{"compound": "InGaSeTe", "system": "substitutional Cd impurity at the In site (Cd_In) in a sheet, dopant: Cd, 25%", "method": "PBE", "remark": "doubtful", "work function [eV]": 5.18}
{"compound": "β-manganese dioxide", "space_group": "P4_2/mnm", "system": "neutral O vacancy defect (Vac_O), 24-atom simulation cell", "method": "PBEsol", "density of states within about 0.4 eV of the Fermi level [states/eV per atom]": 0.328, "spin polarisation near the Fermi level [%]": -4.07, "net spin moment of the cell [μB]": 0.123, "largest spin moment on one atom [μB]": 2.987}